r2SCAN with HSE06 band edges run on Ca5(BO3)3F in Cm, O vacancy, site 4b at 0.43 0.23 0.24 (remark: further charges may be stable) finished: number of unpaired electrons (q = +2) = 0.00, number of unpaired electrons (q = +1) = 1, number of unpaired electrons (q = 0) = 0.00
r2SCAN with HSE06 band edges run on aluminum tantalate in I4₁md, No. 109, H interstitial (Hᵢ) finished: number of unpaired electrons (q = +1) = 0.00, number of unpaired electrons (q = 0) = 1, number of unpaired electrons (q = -1) = 0.00